Computed values

aqueous [Au(C2H3N3)(OH)], linear, singlet, ligand bound by 1 ring N, protonated at ring N; ligand, in any protonation state: 1,2,4-triazole; B3LYP-D4/C-PCM with no outer waters; highest harmonic wavenumber 3787 cm-1
aqueous [RuF2(OH)3(H2O)]²⁻, octahedral, doublet; B3LYP-D4/C-PCM with no outer waters; highest harmonic wavenumber 3808 cm-1
[Ru(NH2OH)(OH)(H2O)4]⁺(aq), octahedral, singlet, ligand bound by 1 amine N, protonated at O on N; ligand, in any protonation state: hydroxylamine; B3LYP-D4/C-PCM with no outer waters; highest harmonic wavenumber 3813 cm-1
aqueous [Sn(HO2)(OH)5]²⁻ ion, octahedral, singlet, ligand bound by 1 O, protonated at O; ligand, in any protonation state: peroxide; B3LYP-D4/C-PCM with no outer waters; highest harmonic wavenumber 3809 cm-1
aqueous [Si(C4H3O6)(OH)3]²⁻ ion, trigonal bipyramidal, singlet, ligand bound by 1 alcohol O and 1 carboxyl O, protonated at alcohol O; ligand, in any protonation state: L-tartrate; B3LYP-D4/C-PCM with no outer waters; highest harmonic wavenumber 3835 cm-1
aqueous [Cu(C2H2N3)2]⁻, linear, singlet, ligand bound by 2 ring N; ligand, in any protonation state: 1,2,4-triazole; B3LYP-D4/C-PCM with no outer waters; highest harmonic wavenumber 3244 cm-1
[GaF2(H2O)4]⁺(aq), geometry: octahedral, multiplicity: 1; B3LYP-D4/C-PCM with no outer waters; highest harmonic wavenumber 3802 cm-1
[Ta(C2H3O2)(OH)4(H2O)]⁰(aq), octahedral, singlet, ligand bound by 1 carboxyl O; ligand, in any protonation state: acetate; B3LYP-D4/C-PCM with no outer waters; highest harmonic wavenumber 3830 cm-1
[Fe(C2H2O2S)(H2O)4]⁺(aq), octahedral, sextet, ligand bound by 1 carboxyl O and 1 thiol S; ligand, in any protonation state: thioglycolate; B3LYP-D4/C-PCM with no outer waters (remark: a ligand is largely a radical, so the oxidation state is only formal); highest harmonic wavenumber 3820 cm-1
[CoF2(OH)(H2O)3]⁰(aq), geometry: octahedral, multiplicity: 1; B3LYP-D4/C-PCM with no outer waters (remark: a closed shell was kept, though an open one is lower); highest harmonic wavenumber 3798 cm-1
C6H6NO2⁺ in water, singlet, protonated at carboxyl O and ring N; ligand, in any protonation state: picolinate; B3LYP-D4/C-PCM with no outer waters; highest harmonic wavenumber 3686 cm-1
[In(C2H7NO)2(H2O)2]³⁺(aq), distorted octahedral, singlet, ligand bound by 2 alcohol OH and 2 amine N, protonated at coordinated alcohol O ×2; ligand, in any protonation state: ethanolamine; B3LYP-D4/C-PCM with no outer waters; highest harmonic wavenumber 3794 cm-1
aqueous [MoCl2(OH)3(H2O)]⁻, distorted octahedral, triplet; B3LYP-D4/C-PCM with no outer waters; highest harmonic wavenumber 3826 cm-1
[CeCl2(H2O)7]⁺(aq), capped square antiprismatic, doublet; B3LYP-D4/C-PCM with no outer waters; highest harmonic wavenumber 3828 cm-1
[Ru(C2H4NO2)(OH)(H2O)3]⁺(aq), octahedral, doublet, ligand bound by 1 amine N and 1 carboxyl O; ligand, in any protonation state: glycinate; B3LYP-D4/C-PCM with no outer waters; highest harmonic wavenumber 3809 cm-1
[Mn(NO3)(OH)(H2O)4]⁰(aq), octahedral, sextet, ligand bound by 1 O; ligand, in any protonation state: nitrate; B3LYP-D4/C-PCM with no outer waters; highest harmonic wavenumber 3835 cm-1
[BiCl(OH)(H2O)4]⁺(aq), pentagonal pyramidal, singlet; B3LYP-D4/C-PCM with no outer waters; highest harmonic wavenumber 3830 cm-1
[Cu(C2H7NO)(H2O)2]⁺(aq), T-shaped, singlet, ligand bound by 1 amine N, protonated at alcohol O; ligand, in any protonation state: ethanolamine; B3LYP-D4/C-PCM with no outer waters; highest harmonic wavenumber 3818 cm-1
aqueous [PbCl4(H2O)]²⁻, roughly square pyramidal, singlet; B3LYP-D4/C-PCM with no outer waters; highest harmonic wavenumber 3563 cm-1
aqueous [AuI2]⁻, linear, singlet; B3LYP-D4/C-PCM with no outer waters; highest harmonic wavenumber 191 cm-1
[CoCl3(H2O)3]⁰(aq), geometry: octahedral, multiplicity: 1; B3LYP-D4/C-PCM with no outer waters; highest harmonic wavenumber 3782 cm-1
[Ni(C2H4N4)(OH)(H2O)4]⁺(aq), octahedral, triplet, ligand bound by 1 ring N, protonated at ring N; ligand, in any protonation state: 3-amino-1,2,4-triazole; B3LYP-D4/C-PCM with no outer waters; highest harmonic wavenumber 3831 cm-1
[Au(C2H4NO2)(H2O)]⁰(aq), linear, singlet, ligand bound by 1 amine N; ligand, in any protonation state: glycinate; B3LYP-D4/C-PCM with no outer waters; highest harmonic wavenumber 3779 cm-1
[TiCl(OH)3(H2O)2]⁰(aq), distorted coordination octahedron, total spin 0; B3LYP-D4/C-PCM with no outer waters; highest harmonic wavenumber 3826 cm-1